Crystal & Symmetry & System & Functional & Remark & Result \\
\hline
intermetallic Ni$_2$CuAl & I-4m2 & Au dopant on a Ni site (Au$_\text{Ni}$) (site 1 of 2), substituted fraction x = 1/16 & OFR2 & doubtful: it includes the strain energy of another functional's geometry & ΔE$_{sub}$ 0.40 eV \\
Rb$_2$PdH$_4$ (rubidium palladium hydride) & I4/mmm & (100) face, 9.0 Å slab & DFT-HSE06 & - & EA 1.74 eV \\